PET-OMat-S (machine-learned potential) run on BaNi2Ga2 in I4/mmm (remark: without LO-TO splitting) finished: highest optical phonon frequency at Γ = 191 cm-1
PET-MAD-S 1.6 (machine-learned potential) run on CsLi2Sb in Pmmn (remark: without LO-TO splitting) finished: highest optical phonon frequency at Γ = 400 cm-1
MACE-MPA-0 (machine-learned potential) run on Ti2V2Mn in I4/mmm (remark: without LO-TO splitting) finished: highest optical phonon frequency at Γ = 264 cm-1
PET-OMAD-S (machine-learned potential) run on GaAlBAs3 in Cm (remark: without LO-TO splitting) finished: highest optical phonon frequency at Γ = 599 cm-1